When a (112) slab of ZnGaAlO4 (Cmcm) is calculated with r²SCAN, the surface formation energy is 1.18 J/m2.
We ran r²SCAN on ordered Hf0.5Ti0.5O2 (P-1) and found that its surface oxygen vacancy formation energy is 5.94 eV.
When ordered Hf0.5Zr0.5O2 (P21/c) is calculated with SCAN, the E_form is -3.73 eV/atom.
When ordered GeTe0.5Se0.5 (R-3m) is calculated with r2SCAN+rVV10, the density ρ is 6.05 g/cm3, the energy relative to the most stable decomposition products is 75 meV atom⁻¹ and the E_coh is 3.40 eV/atom.
We ran r²SCAN on ThCu5Sn (Pnma) and found that its modulus of elasticity in shear is 51 GPa and its Young's modulus (Y) is 134 GPa.
We ran r2SCAN+rVV10 on Pd2Se3 (Cmcm) and found that its E_form is -0.32 eV/atom.
We ran r2SCAN+rVV10 on CdSiN2 (I-42d) and found that its V/N is 11.7 Å³/atom.
We ran HSE06 on GeF4 (I-43m) and found that its calculated band gap is 7.84 eV.
We ran r2SCAN+rVV10 on Sc4C2I5 (C2/m) and found that its E_form is -1.12 eV/atom.
We ran r²SCAN on CaPd2In7 (I4/mmm) and found that its V/N is 23.2 Å³/atom.
We ran r²SCAN on the (312) surface of CdZnSn2As4 (I-4) (remark: may be polar) and found that its surface formation energy is 0.72 J/m2.
We ran r²SCAN on Nb3Cu2 (I4/mmm) and found that its V/N is 15.7 Å³/atom.
When HgBeTe2 (I-42d) is calculated with HSE06 with spin-orbit coupling where it matters, at 300 K, the HSE06 density-of-states hole mass mdh is 0.57 m_0.
When NaCu3O2 (Ibam) is calculated with r2SCANh, the calculated direct band gap is 1.99 eV, the density ρ is 5.35 g/cm3 and the energy relative to the most stable decomposition products is 56 meV atom⁻¹.
We ran r2SCAN0 on Ca16Zr15SnO48 (P-1) and found that its net magnetization is 0.00 μB per atom.
We ran r²SCAN on Zr2ZnN (P63/mmc) (slab: large) (remark: −1.57 eV on another face) and found that its H adsorption energy (r2SCAN) is -1.054 eV.
We ran HSE06 on NaCr3O8 (C2/m) and found that its net magnetization is 0.00 μB per atom.
We ran HSE06 on Pr7MoNi8Bi8 (F-43m) and found that its E_form is -0.62 eV/atom.
We ran r²SCAN on a (10-12) slab of YHgIn (P63mc) and found that its r2SCAN molecular adsorption energy of CH4 is -0.27 eV.
We ran r²SCAN on Ti3Re2Ag (P4/mmm) and found that its density ρ is 10.91 g/cm3, its energy relative to the most stable decomposition products is 15 meV atom⁻¹, its E_coh is 5.65 eV/atom and its total DOS at the Fermi energy is 0.74 per eV per atom.
When Sc6IrO12 (R-3) is calculated with HSE06, the calculated band gap is 2.10 eV.
We ran r²SCAN on the neutral aluminum vacancy in AlAsO3 (R-3) (Al-rich) and found that its formation energy E_f is 11.47 eV.
When interstitial calcium in Y3IrO6 (R-3) is calculated with the study of a defect (r2SCAN, against HSE06's band edges), the E_form (mid-gap Fermi level, growth conditions favoring the defect) is 3.64 eV and the formation energy of the interstitial with the Fermi level at midgap, referenced to the pure element is -1.41 eV.
When the (110) surface of RuTeSe (P213) is calculated with r²SCAN, the surface formation energy is 1.19 J/m2.
When BaTa2O6 (Pmma) is calculated with HSE06, the calculated direct band gap is 4.68 eV, the calculated electronic band gap Eg with SOC included is 4.05 eV, the density ρ is 7.78 g/cm3 and the energy relative to the most stable decomposition products is 30 meV atom⁻¹. Measurements on BaTa2O6 (hexagonal, P6/mmm) find a density of 7.65 g/cm³ (experimental density). Measurements on BaTa2O6 (orthorhombic) find a band gap of 4.1 eV. Measurements on BaTa2O6 (tetragonal, P4/mbm) find a band gap of 3.8 eV.
We ran r2SCAN, without spin-orbit coupling, over all directions on Sr3Ga2O6 (I4/mmm) and found that its average electron effective mass is 0.41 m_0.
When Fe2Co5Si (Pbam) is calculated with r²SCAN, the net magnetization is 1.65 μB per atom.
We ran r²SCAN on CaMg3Zn12S16 (I-43m) and found that its E_form is -1.16 eV/atom.
When Cu7AuP16 (P1) is calculated with r²SCAN, the calculated band gap is 0.93 eV.
We ran r²SCAN on Be35MoO36 (P3m1) and found that its E_form is -2.84 eV/atom.
When a (010) slab of BaIrO3 (C2/c) is calculated with r²SCAN, the E_vac − EF is 3.55 eV.
When Sr2NiNbO6 (I4/m) is calculated with r²SCAN, the elongation of the equilibrium morphology is 1.